First-principles data

ErZrMn4Si4 [P4/mmm] by r2SCAN -> bulk modulus B$_{0}$ 149 GPa
Cs$_{2}$In$_{7}$Sb [P$\bar{4}$m2], (0 0 1) surface by r2SCAN+rVV10 -> surface energy γ 0.55 J/m^2
MgInGaO$_{4}$ [P4$_{1}$22] by r2SCAN -> net magnetization 0.00 μB per atom
HfTa$_{2}$C$_{3}$ [Immm], (1 0 3) surface by r2SCAN -> workfunction 3.34 eV
Zr$_{3}$Al$_{3}$N [Fd$\bar{3}$m], (3 1 1) surface by r2SCAN -> surface energy γ 1.86 J/m^2
Ti$_{2}$GeSi [P2$_{1}$/m] by r2SCAN -> shear elastic modulus 91 GPa, modulus of elasticity 227 GPa
magnesium nitride [Pn$\bar{3}$m] by r2SCAN -> shear elastic modulus 89 GPa, modulus of elasticity 211 GPa
Sc$_{2}$Zr$_{3}$N$_{4}$ [C2/m], (2 0 $\bar{3}$) surface by r2SCAN -> surface energy γ 1.55 J/m^2
Mg$_{2}$Ga$_{2}$Te$_{5}$ [P$\bar{3}$m1], (0001) surface by r2SCAN -> surface energy γ 0.03 J/m^2
Li$_{5}$Ag [C2/m] by PBEsol -> net magnetization 0.00 μB per atom
Sc$_{4}$S$_{3}$ [Cmmm] by r2SCAN -> lowest principal value of ρ$_{e}$-ph at 300 K from the r2SCAN functional 37.34 μΩ·cm
BaLaCu$_{10}$ [Pmmm], wavelength: 555, thickness: 200 by PBEsol -> minimum plasma frequency over polarization directions 3.23 eV, principal plasma energy ratio ħω_p,mid/ħω_p,max 0.62, reflectivity R(λ = 555 nm) 49 %, plasmonic figure of merit −ε′/ε″ at 555 nm 0.15, lightness in CIE L*a*b* colour space 76.9, a* 3
RuPt$_{8}$ [I4/mmm] by r2SCAN -> bulk modulus B$_{0}$ 258 GPa
Bi$_{3}$InS$_{6}$ [P2$_{1}$/m] by optB86b-vdW -> volumetric mass density 6.08 g/cm^3, decomposition energy ΔE$_{d}$ (compound minus competing phases) 17 meV atom⁻¹
Na$_{5}$VO$_{5}$ [Pbcm] by HSE06 -> computed direct gap E$_{g}$^dir 3.69 eV
MnFe$_{2}$Ge$_{3}$ [Cmmm], compare: mixture by LDA against the same mixture relaxed again -> ΔE$_{LDA}$ vs. competing-phase mixture -149 meV atom⁻¹
Ni5Zn2Sn [Cmmm] by r2SCAN -> shear elastic modulus 67 GPa, modulus of elasticity 178 GPa
In4As3P [P-43m] by r2SCAN+rVV10 -> phonon thermal conductivity κ$_{ph}$ in the direction where it is highest, from the Boltzmann equation with r2SCAN at 300 K 29.28 W/m·K
Cu$_{2}$MgGeSe$_{4}$ [Pmn2$_{1}$] by r2SCAN -> volumetric mass density 4.95 g/cm^3, decomposition energy ΔE$_{d}$ (compound minus competing phases) 20 meV atom⁻¹, cohesive energy E$_{c}$ 3.51 eV per atom
HgZrS$_{2}$ [R$\bar{3}$m] by rev-vdW-DF2 -> heat of formation -1.21 eV per atom
Ti$_{3}$SnO$_{8}$ [Cmmm] by HSE06 -> computed direct gap E$_{g}$^dir 3.36 eV, computed E$_{g}$^SOC 3.36 eV
Ge$_{3}$Te$_{4}$ [R$\bar{3}$m], temperature: 300 by Boltzmann equation in PET-MAD, on a structure that the potential relaxed and DFT didn't (remark: without scattering by electrons; metallic, and in good metals electrons carry most of the heat; the lattice part leaves out scattering by electrons, so may be too high) -> average κ$_{L}$ at 300 K (MLIP, BTE) 2.19 W/m·K, κ$_{ph}$ at 300 K along the most thermally conductive direction, from the BTE using a machine learning potential (MLP) 3.03 W/m·K, lattice thermal conductivity along the least conductive direction at 300 K (BTE, machine-learned potential) 0.50 W/m·K, ratio of largest to smallest principal lattice thermal conductivity at 300 K from the phonon Boltzmann equation with a machine-learnt potential 6.12, orientation-averaged phonon thermal conductivity at 300 K excluding phonon-isotope scattering (BTE with MLIP force constants) 2.22 W/m·K, a-axis lattice thermal conductivity at 300 K (BTE, machine-learned potential) 3.03 W/m·K
HfTa$_{5}$Mo$_{6}$ [Immm], (0 0 1) surface by r2SCAN+rVV10 -> surface energy γ 2.99 J/m^2
Sc$_{2}$Rh$_{3}$Zn [P$\bar{3}$m1] by G0W0 from r2SCAN -> hot-electron lifetime at 2 eV (G0W0) 15.4 fs, inelastic mean free path (IMFP) of 2 eV electrons from G₀W₀ 4.7 nm, inelastic mean free path (IMFP) of 5 eV electrons from G₀W₀ 1.1 nm, quasihole lifetime at 2 eV from one-shot GW 8.5 fs, G0W0 hole inelastic mean free path at 2 eV 1.85 nm
Mg$_{3}$MnTe$_{4}$ [P$\bar{3}$m1] by r2SCANh -> largest atomic magnetic moment 4.55 Bohr magnetons, J$_{s}$ 0.00 T
La$_{2}$Ni$_{2}$Rh [Immm] by r2SCAN -> heat of formation -0.44 eV per atom
ThRu$_{2}$B$_{2}$ [Fddd] by Meep, on r2SCAN -> WGP extinction ratio at 365 nm 38.6 dB, wire grid polarizer transmission (365 nm) 64 %
Bi$_{2}$SbTe$_{3}$ [P$\bar{3}$m1], (0001) surface by r2SCAN+D4 -> surface energy γ 0.13 J/m^2
NaBa$_{2}$O [Cmme] by r2SCAN, from the optical spectrum -> Drude plasma frequency 2.41 eV
Sr$_{2}$NdBiO$_{6}$ [P2$_{1}$/c], (0 0 1) surface by r2SCAN -> surface energy γ 1.04 J/m^2
Cd$_{2}$SeS [I$\bar{4}$2d] by HSE06 -> V/N 27.1 Å3/atom
Mg$_{3}$Nb$_{6}$O$_{11}$ [P$\bar{3}$m1] by r2SCAN -> high-frequency dielectric constant ε$_{∞}$ 6.80, lowest Γ-point optical vibrational wavenumber 151 cm^-1, highest Γ-point phonon frequency including LO–TO splitting 731 cm^-1, average frequency ω$_{avg}$ of the polar lattice vibrations 410 cm^-1